{"formula": "Al4O9Sr3", "sg": "P-1", "case": "300 K", "xc": "DFT (r2SCAN)", "median free path (heat carriers) [nm]": 46, "median speed (heat carriers) [km/s]": 3.2, "median lifetime (heat carriers) [ps]": 13}
{"formula": "HfVO4", "sg": "P2/c", "xc": "r²SCAN+U", "volume [Å³ per atom]": 10}